VTi3Si2Ge2 (Pm), +2.4% biaxial strain in the (010) plane, other dimensions held by r²SCAN → electronic DOS in a window of about ±0.2 eV centered on the Fermi energy 0.520 states/eV per atom, E_strain 16.73 meV per atom, average in-plane normal stress (+ tensile, − compressive) 7.268 GPa
Ti3TaSe8 (P-3m1), +3.6% biaxial strain in the (0001) plane by PBE+D3(BJ) → volume per atom 22 Å³ per atom
Ga2AlP3 (P3m1), +2% biaxial strain in the (0001) plane, other dimensions held by GFN1-xTB (tight binding) → lowest zone-center optical phonon frequency (negative if imaginary) 67.20 cm-1
full-Heusler MnNi2Ge, at 3 GPa by r²SCAN → net spin moment 1.1 Bohr magnetons per atom
In2Sc2YN5 (Imm2), -1% biaxial strain in the (001) plane by r²SCAN → unit-cell edge length a 3.252 Å, length of lattice vector b 4.634 Å, lattice parameter c 16.44 Å, mass per unit volume 6.415 g/cc, average nearest-neighbor distance ⟨dNN⟩ 2.278 Å, shortest center-to-vertex distance in the Sc coordination polyhedron 2.255 Å
CSi9 (I-4), +3% shear strain between [100] and [001] by PET-MAD-S 1.6 (machine-learned potential) → E_strain 4.345 meV per atom, shear stress component 2.602 GPa
Ag2H6SeSO10 (P1) by r²SCAN (remark: without LO-TO splitting) → highest optical phonon frequency at Γ 3490 cm-1
TiBi2MgO6 (R3), +0.8% biaxial strain in the (0001) plane by RPBE → theoretical lowest direct band-gap energy E_dir 2.652 eV